1. hydroxylated α-Al2O3(0001), with 15.3 bridging OH per nm², band of the O-H stretch of weakly hydrogen-bonded OH bonded to two Al (3 modes per cell) at the reacting site after the step O-H* + HfBr4 → O-HfBr3* + HBr, 1.4 nm² cell: DFT-PBEsol (remark: not checked against measurements; the product may have lower forms) infrared band strength per cell for out-of-plane polarisation 380 km/mol
2. solid Fe(C9H11O)(C5H5) (C9H11O has SMILES CCCC([O-])=C1C=CC=C1), molecular crystal, space group P212121, 4 formula units per primitive cell: rev-vdW-DF2 (remark: this method missed its lab check on differences between like compounds; probably too high, as the crystal has no thermal expansion or disorder) molar sublimation entropy Δ_subS_m(298 K, 1 bar) 223 J/(mol K)